DFT results

## W substituting for Al at the metastable form of the coincidence interface of RuAl(110) with O-terminated α-quartz SiO2(0001), most stable site, one solute atom per 1.26 nm², matched at 10:6 surface cells, rotated by 0°, SiO2 strained by 1.1% and -1%
r2SCAN meta-GGA results
remark: an idealized interface, with no sites tried inside the SiO2; the partner has distorted; the clean interface may be only metastable; may not be fully relaxed; the host has moments that may be an artifact; the interface was relaxed in a higher electronic state
shortest W-Ru distance from the solute: 2.46 Å
shortest W-Al distance from the solute: 3.01 Å
QTAIM charge of the W solute: 0.96 e
Voronoi atomic volume of segregated W: 14.7 Å^3